## β-digallium triselenide [Cc], biaxially strained by +0.8% in the (001) plane
DFT-PBEsol results
strain energy: 0.724 meV per atom
average in-plane normal stress (+ tensile, − compressive): 0.582 GPa

## Al3PAs2 [I-4m2], biaxially strained by -1% in the (001) plane
DFT-r2SCAN results
volume: 21.8 Å3/atom

## ordered Hf0.25Zr0.75VGe [I4mm]
PET-MAD-S 1.6 (machine-learned potential) results
E_form: -0.73 eV atom⁻¹

## Sc3Ru2Cu [P4/mmm]
OFR2 results
near-Fermi-level density of states (DOS, window half-width ≈ 0.2 eV): 0.586 states/eV per atom